[r²SCAN+rVV10] Cs2Ni3S4 (P63/mmc): effective hole mass parallel to the ab plane = 1.8 m₀
[r²SCAN+rVV10] CeH2Cl (#164): effective hole mass parallel to the ab plane = 11 m₀
[r2SCAN meta-GGA] Li2Ba2Pb7(P4O13)2(P2O7)2 (P-1): effective mass of holes at 3° to the a-axis = 8.2 m₀, hole effective mass m_h* at 12° from the b* axis = 13 m₀
[r²SCAN+rVV10] Cs2HoLuS4 (#164): effective hole mass parallel to the ab plane = 0.73 m₀, m_h* along c = 18 m₀
[r2SCAN meta-GGA] Mg2InTaO6 (R3): effective hole mass parallel to the ab plane = 2.3 m₀, m_h* along c = 3.8 m₀
[r2SCAN meta-GGA] Sr2Zn(SeO3)3 (#2): effective hole mass m_h parallel to [01−1] = 3.1 m₀, m_h* at 9° from [011] = 15 m₀, hole mass 5° off the bc-plane normal = 21 m₀
[r²SCAN+rVV10] KHg2PdBr8 (#2): m_h* at 5° from [011] = 2.6 m₀, m_h* at 9° from [110] = 8.0 m₀, m_h* at 18° from [1−11] = 20 m₀
[r²SCAN+rVV10] C5H5N3OS (#14): effective hole mass parallel to b = 4.7 m₀, valence-band hole effective mass at an angle of 9° to c = 11 m₀, hole mass 9° off the bc-plane normal = 28 m₀
[r²SCAN+U+rVV10] RbCuVCl6 (#5): m_h* at 22° from [10−1] = 6.4 m₀, m_h* at 17° from [101] = 20 m₀
[r²SCAN+rVV10] C16H12I2 (#166): effective hole mass parallel to the ab plane = 2.1 m₀, m_h* along c = 1.4 m₀
[r²SCAN+U] Mg2CrV3O8 (R-3): effective hole mass parallel to the ab plane = 10 m₀, m_h* along c = 4.4 m₀
[r²SCAN+rVV10] C14H16N2O3S (#7): effective hole mass parallel to b = 4.5 m₀, m_h* (12° from c*) = 16 m₀, effective mass of holes at 12° to the a-axis = 29 m₀
[r²SCAN+rVV10] Cs2Li2HfTe4 (#21): effective hole mass parallel to b = 0.62 m₀, m_h* along c = 0.77 m₀, hole mass along the a-axis = 1.0 m₀
[r2SCAN meta-GGA] arsenopyrite-type FeAsTe: effective hole mass parallel to b = 2.0 m₀, effective mass of holes at 7° to the a-axis = 2.2 m₀, m_h* (7° from c*) = 4.5 m₀
[r²SCAN+rVV10] Cs2KPtO2 (Pnnm): hole mass along the a-axis = 2.6 m₀, m_h* along c = 21 m₀
[r2SCAN meta-GGA] Mg7Si2O8(OH)6 (P63): effective hole mass parallel to the ab plane = 12 m₀
[r2SCAN meta-GGA] YBiSn2O7 (#74): m_h* along c = 0.84 m₀, hole mass along the a-axis = 1.9 m₀, effective hole mass parallel to b = 2.5 m₀
[r²SCAN+U] MnGa2F6 (#15): m_h* along c = 6.5 m₀
[r2SCAN meta-GGA] Bi4(BO3)4(O2) (#2): m_h* at 14° from [11−1] = 1.8 m₀, hole mass 25° off the bc-plane normal = 4.7 m₀, m_h* at 10° from [011] = 11 m₀
[r2SCAN meta-GGA] KGdCuO3 (C2/m): effective hole mass parallel to b = 0.31 m₀, effective mass of holes at 3° to the a-axis = 23 m₀
[r²SCAN+rVV10] RbCaRuCl6 (P312): effective hole mass parallel to the ab plane = 14 m₀
[r2SCAN meta-GGA] CoGeTe (#61): effective hole mass parallel to b = 0.48 m₀, hole mass along the a-axis = 0.74 m₀, m_h* along c = 1.1 m₀
[r²SCAN+rVV10] antimony(V) fluoride (#87): effective hole mass parallel to the ab plane = 15 m₀, m_h* along c = 20 m₀
[r2SCAN meta-GGA] Ba2Cu2HfS5 (C2/m): effective hole mass parallel to b = 0.42 m₀, m_h* at 11° from [10−1] = 1.2 m₀, m_h* at 13° from [101] = 1.7 m₀